Calculated properties

| Compound | Case | Functional | Remark | Result |
|---|---|---|---|---|
| single Al vacancy at the Al-terminated NiAl(100) surface (CsCl type) | lowest-energy termination, no surface reconstruction | RPBE | not checked against measurements; this ideal face wouldn't be stable in equilibrium | effective formation energy (against the bulk, stoichiometric crystal at 300 °C) -0.32 eV |
| pair of neutral Sc and Se atoms in vacuum | for the lowest-energy unrestricted determinant found | scalar-relativistic MP2 | unlike r2SCAN's | net number of unpaired spins (1.3 Å apart) 1; net number of unpaired spins (1.4 Å apart) 1 |
| gaseous IrH2⁻ | singlet, anion of: iridium dihydride | B2GP-PLYP-D3(BJ)//ωB97X-D3(BJ) | a ground state's spin is unsure | electronic energy of the triplet relative to the singlet 0.38 eV |
| oxidation of the Ge–Sn bond in the GeSn cluster model Ge(OH)3-SnH3 by HO2⁻ in water | with 3 extra water molecules treated explicitly, 1 mol L⁻¹ etchant, oxidation via a multistep mechanism | PBE0-D3(BJ)/SMD//B3LYP-D4 | this method missed its lab check; the change with temperature is unreliable | log10 of the Eyring rate per bond in s⁻¹ (80 °C, 1 mol/L of etchant) 3.9 |